the gas-phase dissociation Me2S2⁺ → SMe⁺ (rearranged) + SMe, parent molecule: dimethyl disulfide | ωB97M-V//ωB97X-D3(BJ) (remark: not checked against measurements) | dissociation energy at 0 K 2.60 eV
a-Si2N2O bearing 1.7 NH2, 3.4 OH and 3.4 NH per nm², recoil ejection of Si(NH2) from the surface, Si(NH2) pushed outward along the surface normal as a whole, 2 Si-O and 1 Si-N bonds to the substrate, Si 2.33 Å under the highest atom, 1.18 nm² surface cell, 0 K | r2SCAN molecular dynamics (remark: not checked against measurements; a learned potential made the glass) | residual outward E_trans of escaped Si(NH2) (est., E_recoil = 21.56 eV) 1.30 eV | residual outward E_trans of escaped Si(NH2) (est., E_recoil = 22.85 eV) 3.41 eV | residual outward E_trans of escaped Si(NH2) (est., E_recoil = 25.55 eV) 7.19 eV
sublimation 1/2 Zr2(C8H20N2Si)4(s) → ZrC16H40N4Si2(g) (C8H20N2Si has SMILES CC(C)[N-][Si](C)(C)[N-]C(C)C), molecular solid, space group: P21/c, formula units per primitive cell: 4 | rev-vdW-DF2 (remark: this method missed its lab check on differences between like compounds; this functional's sublimation energies depend on the pseudopotentials) | static sublimation energy without vibrational contributions 180.7 kJ mol⁻¹ | sublimation enthalpy at 298 K from the static energy with a −2RT correction 175.7 kJ mol⁻¹
monoclinic HfO2 (P21/c), S_{O}-Sr_{Hf} complex, charge +2, at a 3-fold site of O, C1 symmetry, atom: the defect's S, with 2 O, 4 Hf and 1 Sr as neighbours | PBEsol at r2SCAN's lattice | Einstein wavenumber ν̃_E in the stiffest direction with the remaining atoms held fixed 532 cm^-1
fluorinated wurtzite ZnO(10-10) with 11.9 F per nm², surface Zn atom (bonded to 2 O and F, and to F of the adsorbate; 2.6 Å below the adsorbate-free surface's top heavy atom) beside reacted MoF6 (split into F5MoO (with O from the slab, on Zn) and F (on Zn)), areal coverage of 0.75 per square nanometer | r2SCAN ΔSCF on r2SCAN+rVV10 geometries (remark: its lab check passed, but had no case like this; the surface is metastable, as it has a lower form; its calibration, in a metal, may not carry over; other products may be lower) | BE(Zn 2p3/2) relative to E_vac of the surface prior to adsorption (single-line experimental calibration) 1028.53 eV
uncovered GaAs (110) crystal face, etch step *AsH + HF(g) → F (on 1 Ga) + *AsH-H (HF splitting its H-F bond; once the site has reacted with 1 HF), simulation box with 1.35 nm² in-plane area | RPBE//r2SCAN+rVV10 (remark: not checked against measurements) | binding energy of the reactant to the surface (negative if bound) -0.43 eV | energy change on forming the product from the separated reactants 0.25 eV
OH on clean α-Al2O3(1-102), molecular adsorption, coverage 0.82 nm⁻² | rev-vdW-DF2//r2SCAN+rVV10 (remark: not checked against measurements; the gap nearly closes, so it's sensitive to the cell and method) | adsorption energy (negative if bound) -1.93 eV
cation-codoped polar orthorhombic ZrO2 containing Ge (3.12% of cation sites) and Sn (3.12% of cation sites), σ = 0, Zr30GeSnO64 SQS (one configuration), monodomain, direction 1 = longest axis, direction 3 = +P defined from the fluorite structure | DFT (LDA) (remark: not checked against measurements) | C11 362 GPa | C22 383 GPa | C33 373 GPa | C23 130 GPa | C13 114 GPa | C12 146 GPa
wurtzite AlN with Y on 8.33% of the cation sites, (0001) film at -3% biaxial strain, one quasi-random Al44Y4N48 cell, uniform polarization reversal through the layered hexagonal structure | r2SCAN+rVV10 (remark: not checked against measurements; the band's highest image may be no saddle) | transition-state energy for polarization switching, relative to the initial polar state 630.4 meV per formula unit
H2O* → OH* + H* step on an Ru(10-15) slab with 2.4 Me-amd per nm² already adsorbed, 1.69 nm² cell, Me-amd: N,N'-dimethylacetamidinate | RPBE//rev-vdW-DF2 (remark: any barrier to entering the layer is left out) | transition-state energy relative to the gas-phase reactant 0.62 eV
amorphous Ga2O3, H atom (of a hydroxyl; nearest O at 0.976 and 1.94 Å; its O has Ga at 1.91 Å (which has 4 O), Ga at 2.05 Å (6 O), Ga at 2.30 Å (6 O)) at interstitial H (charge +1; as a hydroxyl; nearest metals Ga at 2.3 Å, Ga at 2.4 Å, Ga at 2.7 Å, Ga at 2.7 Å and Ga at 3.0 Å) | LAK on r2SCAN geometries (remark: such values missed their lab check, which had only other elements; a learned potential made the glass) | NQCC C_Q for ²H 0.260 MHz | quadrupolar asymmetry 0.06
clean (10-10) surface of AlN, reaction AsH3(g) → AsH2* + H* (dissociative adsorption; AsH2 goes to the Al atom and H to the N atom) at two bonded surface atoms (bare Al and bare N), simulation box cross-sectional area: 1.23 nm2 | r2SCAN+rVV10 (remark: not checked against measurements) | initial-state adsorption energy ΔE_ads (negative if energetically favourable) -0.98 eV | E(product) − E(separated reactants) -2.25 eV
Cl interstitial in amorphous In-Ga-Zn-O (In:Ga:Zn = 2:3:1), site-averaged | DD-PBE0 + transition-state theory with r2SCAN prefactors (remark: a learned potential made the glass; not checked against measurements; a lower hop is often missed; one hop doesn't show how mobile it is) | log₁₀(k/s⁻¹) for the lowest-barrier Cl hop to another site, q = -1, 100 °C -2.4 | log₁₀(k/s⁻¹) for the lowest-barrier Cl hop to another site, q = -1, 250 °C 2.0 | log₁₀(k/s⁻¹) for the lowest-barrier Cl hop to another site, q = -1, 400 °C 4.4
a-SiO2 with 4.1 surface OH sites per nm², band of the rock of CH3 bonded to Si (the highest in wavenumber of 3 such; 2 modes per cell) at the reacting site after the step O-H* + SiMe3(NEt2) → O-SiMe2(NEt2)* + CH4, computational cell 1.5 nm² in area | r2SCAN+rVV10 (remark: not checked against measurements; one small patch, and a learned potential made the glass; the product may have lower forms) | absolute IR intensity A per cell (E-field perpendicular to the surface) 28 km/mol
interstitial O in amorphous InGaZnO4, at a site where it rests at charge 0 as a peroxide ion, with O bonded to Ga at 2.05 Å, and O bonded to In at 2.15 Å, In at 2.21 Å, In at 2.65 Å | DD-PBE0 (remark: a learned potential made the glass; not checked against measurements, and a related check on crystals missed; a single hole may be bound too weakly; one site in one model; includes a lasting rearrangement of the glass) | effective two-electron correlation energy (U_eff) -0.72 eV
beta-Si3N4 (P63/m), C_{Si}-Mg_{Si} complex, minimum-energy configuration at every charge state | DD-r2SCAN (remark: not checked against measurements) | Ω_rel for q = -2 with E_F at the valence-band maximum 5.1 Å^3 | ΔV_rel (q = -2, E_F = E_C) 0.6 Å^3 | sensitivity of the defect formation energy to biaxial tensile strain in the (001) plane, charge state -2, electron chemical potential at the VBM -183 meV/% | strain derivative of the defect formation energy for uniaxial stress along [100] (tensile strain positive), charge state -2, E_F at the VBM, minimum over defect orientations -159 meV/% | max. dE_f/dε over orientations (uniaxial stress ∥ [100], tensile ε > 0, q = -2, E_F = E_VBM) 74 meV/%
dissociation of adsorbed SiCl2 into adsorbed SiCl and Cl on the F-covered, Si-terminated Mo3Si(110) surface (14.8 F nm⁻²), slab area 1.35 × 10⁻¹⁴ cm² per cell | rev-vdW-DF2 (remark: this method missed its lab check on clean surfaces' barriers; the surface itself rearranges; the layer rearranges into a higher form than its reference, and a lower one may exist; the layer has a lower arrangement that the search missed; the barrier may be too high, as the path starts above the reactants' lowest state; counts from the reactant's rearranged layer; the top may be too high, as its layer is in a higher form than the reactant's; may include a further rebuilding of the surface; only an estimate, as no saddle converged) | activation energy of the reverse reaction from the separately adsorbed products 1.08 eV
gas-phase dissociative ionization e⁻ + CoCp(CO)(thf) → Co(CO)(thf) + Cp⁺ + 2 e⁻, thf: tetrahydrofuran | ωB97M-V//ωB97X-D3(BJ) (remark: not checked against measurements; a ground state's spin is unsure) | thermochemical threshold E_th(0 K) 11.37 eV
O interstitial in amorphous In-Ga-Zn-O (In:Ga:Zn = 3:1:1), E_F at the CBM, referenced to ½O2 | DFT (r2SCAN) (remark: a learned potential made the glass; not checked against measurements, and a related check on crystals missed) | formation energy standard deviation among defect sites, charge 0 0.24 eV
fluorinated (-111) surface of monoclinic ZrO2 with 18.0 F atoms per nm², reaction Zr(NH2)4* → Zr vacancy + Zr(NH2)4(g) at a top Zr atom (originally bonded to 6 F; already out on the surface, 6.4 Å from its lattice site), restructured surface, 1.33 nm² supercell | ωB97M-V//r2SCAN+rVV10 (remark: not checked against measurements; a state may be metastable; includes a rearrangement of the surface; the surface has many rebuilt forms, and lower ones may exist; the surface is metastable, as it has a lower form) | energy change on desorption of the etch product 4.79 eV
aqueous-phase conversion of [Ta(C4H3O6)(OH)3]⁻ to [Ta(C4H3O6)(OH)4]²⁻ that consumes H2O and liberates H⁺, ligand, in any protonation state: L-tartrate | ωB97M-V/SMD//B3LYP-D4 with no outer waters and a literature proton hydration energy (remark: this method missed its lab check; the method's mean absolute error on like measurements is 4.1 log units) | dissociation constant (pKa, 25 °C) 8.1 | standard Gibbs free energy change for the reaction at 25 °C 46.4 kJ mol⁻¹
cubic Y2O3 (Ia-3), F on O's site next to a vacancy of Y, charge -1, spin 1/2, on the Y site with 6 O at a mean 2.28 Å, about C1 symmetry, nucleus: F with 3 Y at 2.26 to 2.41 Å, part of the defect, 5.05 Å from the atom with the most spin | hybrid DFT (HSE06) (remark: this charge is never the stable one; in a test radical the isotropic part was over 25% off the all-electron value) | a_iso(¹⁹F) 0.01 MHz | axial component b of the fluorine-19 hyperfine interaction (A∥ = a_iso + 2b) 0.55 MHz
wurtzite ZnO doped with 25% Ca on the cation sites, (0001) film, equibiaxial strain +2%, one SQS realization, cell contents Zn36Ca12O48 | DFT (r2SCAN) (remark: the same calculation in r2SCAN+rVV10 missed its lab check) | high-frequency dielectric constant perpendicular to the c axis 3.94 | high-frequency dielectric constant parallel to the c axis 3.91
amorphous Ga-Zn oxide (Ga:Zn = 2:1), O atom (bonded to 1 Ga and 3 Zn; 3.46 Å from the defect) at an O vacancy with one H 2.5 Å away (charge -1; as H on metal; the missing O was bonded to 2 Ga and 2 Zn; the metals nearest to the vacant site are Zn at 1.6 Å, Ga at 2.1 Å, Ga at 2.2 Å, Zn at 2.4 Å and Ga at 3.6 Å) | HSE06 on r2SCAN geometries (remark: such values missed their lab check; a learned potential made the glass; metals trap two of the electrons) | C_Q (e²qQ/h) of ¹⁷O 1.06 MHz